Simulation summary

Compound & Space group & Theory & Remark & Result \\
\hline
Li$_{2}$HP$_{3}$O$_{9}$ & No. 1 & r2SCAN meta-GGA & - & nearest neighbours (H–O) 1.04 Å; nearest neighbours (P–O) 1.48 Å; nearest neighbours (Li–O) 2.05 Å \\
ZnGaAl$_{5}$ & No. 123 & r2SCAN meta-GGA & metallic, and in good metals electrons carry most of the heat & bulk over shear modulus 3.95; longitudinal sound speed 5.25 km/s; transverse sound speed 2.28 km/s; mean sound speed 2.58 km/s; Debye temperature 298 K; minimum lattice thermal conductivity 0.82 W/(m K) \\
Sc3PtN & Pnma & r2SCAN meta-GGA & - & formation energy -1.48 eV per atom \\
Ta$_{5}$NbC$_{6}$ & No. 12 & r2SCAN meta-GGA & - & elastic constant (C44) 268 GPa; elastic constant (C55) 261 GPa; elastic constant (C66) 228 GPa; elastic constant (C15) -51.9 GPa; elastic constant (C25) 52.4 GPa; elastic constant (C35) 0.9 GPa \\